r²SCAN predicts that an O atom (bonded to 3 Ga; 3.08 Å from the defect) at interstitial H (charge -1; as a hydroxyl; nearest metals Ga at 2.4 Å, Ga at 2.4 Å, Ga at 2.5 Å, Ga at 2.8 Å and Ga at 3.2 Å) in amorphous form of Ga<sub>2</sub>O<sub>3</sub> (remark: such values missed their lab check; a learned potential made the glass; metals trap two of the electrons, and in HSE06 such forms are almost never as stable as charge +1; includes a lasting rearrangement of the glass) has a NQCC C_Q for ¹⁷O of 4.93 MHz and a quadrupole asymmetry parameter η of 0.31.
r²SCAN gives an O atom (bonded to 3 In; to 4 In without the defect; 3.74 Å from the defect) at interstitial H (charge -1; as a hydroxyl; nearest metals In at 2.6 Å, In at 2.7 Å, In at 2.8 Å, In at 2.9 Å and In at 2.9 Å) in amorphous form of In<sub>2</sub>O<sub>3</sub> (remark: such values missed their lab check; a learned potential made the glass; it may ionize in a larger cell; metals trap two of the electrons, and in HSE06 such forms are almost never as stable as charge +1; includes a lasting rearrangement of the glass) a NQCC C_Q for ¹⁷O of 2.65 MHz and a quadrupole asymmetry parameter η of 0.66.
r²SCAN gives an O atom (of a hydroxyl; neighbours In at 2.23 Å (which has 5 O), In at 2.28 Å (6 O), In at 2.52 Å (6 O); H at 0.974 Å; 0.97 Å from the defect) at interstitial H (charge +1; as a hydroxyl; nearest metals In at 2.4 Å, In at 2.6 Å, Ga at 2.9 Å, In at 3.0 Å and Ga at 3.1 Å) in amorphous form of InGaZnO<sub>4</sub> (remark: such values missed their lab check; a learned potential made the glass) a NQCC C_Q for ¹⁷O of -6.12 MHz and a quadrupole asymmetry parameter η of 0.80.
r²SCAN gives an O atom (bonded to 1 In and 3 Zn; 2.63 Å from the defect) at an O vacancy (charge +2; the missing O was bonded to 1 In and 3 Zn; nearest metals Zn at 2.0 Å, In at 2.3 Å, Zn at 2.4 Å, Zn at 2.5 Å and In at 3.6 Å) in In-Ga-Zn oxide (amorphous, 5:1:6 metal atomic ratio) (remark: such values missed their lab check; a learned potential made the glass) a NQCC C_Q for ¹⁷O of -3.38 MHz and a quadrupole asymmetry parameter η of 0.44.
r²SCAN gives an O atom (bonded to 2 In and 1 Ga; 2.80 Å from the defect) at interstitial H (charge -1; as a hydroxyl; nearest metals Ga at 2.3 Å, In at 2.7 Å, Ga at 2.9 Å, In at 2.9 Å and Ga at 2.9 Å) in amorphous In-Ga-Zn oxide (In:Ga:Zn = 2:2:1) (remark: such values missed their lab check; a learned potential made the glass; metals trap two of the electrons, and in HSE06 such forms are almost never as stable as charge +1) a NQCC C_Q for ¹⁷O of 5.37 MHz and a quadrupole asymmetry parameter η of 0.61.
r²SCAN gives an O atom (bonded to 4 Zn; 3.06 Å from the defect) at an O vacancy (charge 0; the missing O was bonded to 1 Ga and 2 Zn; nearest metals Zn at 1.5 Å, Ga at 1.6 Å, Zn at 1.8 Å, Zn at 3.4 Å and In at 3.6 Å) in amorphous In-Ga-Zn oxide (In:Ga:Zn = 1:1:4) (remark: such values missed their lab check; a learned potential made the glass) a NQCC C_Q for ¹⁷O of -1.62 MHz and a quadrupole asymmetry parameter η of 0.20.
HSE06 on r²SCAN geometries predicts that an O atom (bonded to 3 Ga at 1.84 to 1.98 Å) (the 3rd highest in coupling of 4 such) in amorphous In-Ga oxide (In:Ga = 1:5) (defect-free, quenched sample 1) (remark: such values missed their lab check; a learned potential made the glass) has a NQCC C_Q for ¹⁷O of 5.95 MHz.
HSE06 on r²SCAN geometries predicts that an O atom (bonded to 2 Ga and 1 Zn; 3.26 Å from the defect) at an O vacancy (charge 0; the missing O was bonded to 3 Ga; nearest metals Ga at 1.5 Å, Ga at 1.7 Å, Ga at 2.7 Å, Zn at 3.1 Å and Zn at 3.2 Å) in amorphous gallium zinc oxide with an atomic Ga:Zn ratio of 1:1 (remark: such values missed their lab check; a learned potential made the glass) has a NQCC C_Q for ¹⁷O of 5.47 MHz.
r²SCAN gives an O atom (bonded to 1 In and 2 Zn; 1.72 Å from the defect) at interstitial H (charge +1; as a hydroxyl; nearest metals In at 2.5 Å, In at 2.7 Å, In at 2.7 Å, Zn at 2.8 Å and Zn at 2.9 Å) in amorphous indium zinc oxide with an atomic In:Zn ratio of 1:1 (remark: such values missed their lab check; a learned potential made the glass; includes a lasting rearrangement of the glass) a NQCC C_Q for ¹⁷O of -3.18 MHz and a quadrupole asymmetry parameter η of 0.88.
HSE06 on r²SCAN geometries gives an O atom (bonded to 2 In and 2 Zn at 1.90 to 2.24 Å) in In-Ga-Zn oxide (amorphous, 3:1:2 metal atomic ratio) (defect-free, quenched sample 2) (remark: such values missed their lab check; a learned potential made the glass) a NQCC C_Q for ¹⁷O of -1.89 MHz.
r²SCAN gives an O atom (bonded to 2 In and 1 Ga; 2.85 Å from the defect) at an O vacancy holding one H (charge +1; as H on metal; the missing O was bonded to 3 In and 1 Zn; nearest metals In at 1.9 Å, Zn at 2.0 Å, In at 2.5 Å, In at 3.1 Å and Zn at 3.5 Å) in In-Ga-Zn oxide (amorphous, 4:2:3 metal atomic ratio) (remark: such values missed their lab check; a learned potential made the glass) a NQCC C_Q for ¹⁷O of 3.81 MHz and a quadrupole asymmetry parameter η of 0.13.
r²SCAN gives an O atom (bonded to 2 In, 1 Ga and 1 Zn; 3.33 Å from the defect) at an O vacancy holding one H (charge -1; as H on metal; the missing O was bonded to 3 In and 1 Zn; nearest metals Ga at 1.6 Å, In at 1.7 Å, In at 2.4 Å, Zn at 3.0 Å and In at 3.6 Å) in In-Ga-Zn oxide (amorphous, 2:1:1 metal atomic ratio) (remark: such values missed their lab check; a learned potential made the glass; metals trap two of the electrons, and in HSE06 such forms are almost never as stable as charge +1) a NQCC C_Q for ¹⁷O of 1.30 MHz and a quadrupole asymmetry parameter η of 0.84.
LAK on r²SCAN geometries predicts that an O atom (bonded to 2 In and 1 Ga; 3.80 Å from the defect) at interstitial H (charge -1; as a hydroxyl; nearest metals Zn at 2.5 Å, Ga at 2.5 Å, In at 2.7 Å, In at 2.8 Å and Ga at 3.0 Å) in In-Ga-Zn oxide (amorphous, 3:2:1 metal atomic ratio) (remark: such values missed their lab check; a learned potential made the glass; metals trap two of the electrons, and in HSE06 such forms are almost never as stable as charge +1) has a NQCC C_Q for ¹⁷O of 4.92 MHz.
HSE06 on r²SCAN geometries predicts that an O atom (bonded to 3 In; to 4 In without the defect; 2.83 Å from the defect) at interstitial H (charge -1; as a hydroxyl; nearest metals In at 2.6 Å, In at 2.6 Å, Zn at 2.7 Å, In at 2.8 Å and In at 2.8 Å) in amorphous In-Ga-Zn oxide (In:Ga:Zn = 4:1:1) (remark: such values missed their lab check; a learned potential made the glass; metals trap two of the electrons, and in HSE06 such forms are almost never as stable as charge +1; the sign means little, as η is near 1) has a NQCC C_Q for ¹⁷O of -3.88 MHz.
r²SCAN gives an O atom (bonded to 4 In; 3.43 Å from the defect) at an O vacancy (charge +2; the missing O was bonded to 3 In and 1 Zn; nearest metals Zn at 2.3 Å, In at 2.3 Å, In at 2.4 Å, In at 2.7 Å and Zn at 3.1 Å) in amorphous In-Ga-Zn oxide (In:Ga:Zn = 10:1:1) (remark: such values missed their lab check; a learned potential made the glass; the sign means little, as η is near 1) a NQCC C_Q for ¹⁷O of 1.53 MHz and a quadrupole asymmetry parameter η of 0.92.
r²SCAN predicts that an O atom (bonded to 1 Ga and 2 Zn at 1.84 to 1.95 Å) in In-Ga-Zn oxide (amorphous, 1:1:2 metal atomic ratio) (defect-free, quenched sample 2) (remark: such values missed their lab check; a learned potential made the glass) has a NQCC C_Q for ¹⁷O of 3.65 MHz and a quadrupole asymmetry parameter η of 0.37.